According to HSE06-D3(BJ)//r²SCAN+rVV10, the etch step *OH + *OH → *O + H2O(g) (H2O forming from OH and a neighbouring OH; once the site has reacted with 2 HCl) on anatase TiO₂(101) without adsorbates (1.16 nm² slab cell) (remark: not checked against measurements; the initial surface may have a lower form) has an activation energy of 0.86 eV.
According to LAK on r²SCAN geometries, a Zn atom (bonded to 3 O and 1 H; to 4 O without the defect; 1.66 Å from the defect) at an O vacancy holding one H (charge -1; as H on metal; the missing O was bonded to 1 In, 1 Ga and 1 Zn; nearest metals Ga at 1.8 Å, Zn at 2.0 Å, In at 2.5 Å, Zn at 3.0 Å and Zn at 3.3 Å) in non-crystalline In–Ga–Zn oxide with [In]:[Ga]:[Zn] = 2:1:2 (remark: such values missed their lab check; a learned potential made the glass; it may ionize in a larger cell; metals trap two of the electrons, and in HSE06 such forms are almost never as stable as charge +1; includes a lasting rearrangement of the glass) has a ⁶⁷Zn NQCC (C_Q) of -19.3 MHz.
According to LDA, wurtzite Al0.67Sc0.33N with In on 4.17% of the cation sites (stress-free, one quasi-random Al30Sc16In2N48 cell, single domain) (remark: the same calculation in r2SCAN+rVV10 missed its lab check) has a piezoelectric strain coefficient d33 of 32.1 pm/V, a piezoelectric strain coefficient d31 of -11.5 pm/V, a piezoelectric strain coefficient d15 of -2.7 pm/V and a piezoelectric strain coefficient d33,f of a laterally clamped film, along c of 14.93 pm/V.
According to r²SCAN ΔSCF on r²SCAN+rVV10 geometries, an O atom (bonded to C, and to Ru of the surface; one of 3 alike) of intact adsorbed tricarbonyl(1,3-cyclohexadiene)ruthenium on Ru(0001)-p(2×2)-O (θ = 1/4, hcp sites) (surface concentration Γ = 0.99 nm⁻²) (remark: not checked against measurements) has a core-level O 1s binding-energy shift (relative to O bonded to C in gaseous Ru(chd)(CO)3, after adding the adsorbate-free surface's work function) of -2.90 eV, an initial-state part of the O 1s shift (relative to O bonded to C in gaseous Ru(chd)(CO)3, after adding the adsorbate-free surface's work function) of 0.06 eV and a final-state (screening) part of the O 1s shift (relative to O bonded to C in gaseous Ru(chd)(CO)3, after adding the adsorbate-free surface's work function) of -2.96 eV.